First-principles data

Within PBEsol, the Co-Ni-Pd compound Co6NiPd (space group Pm, no. 6) (Pm order with 56% unlike pairs) is found to have a volume per atom of 11 A^3/atom.